Calculated properties

Compound	Case	Functional	Remark	Electric quadrupole coupling constant C_Q of the O-17 nucleus [MHz]
glassy InGaZnO4	O atom (bonded to 2 In and 1 Ga; 3.35 Å from the defect) at interstitial H (charge -1; as a hydroxyl; nearest metals Zn at 2.6 Å, Ga at 2.7 Å, In at 2.7 Å, Zn at 2.8 Å and Ga at 2.8 Å)	LAK on r2SCAN geometries	such values missed their lab check; a learned potential made the glass; metals trap two of the electrons, and in HSE06 such forms are almost never as stable as charge +1	4.48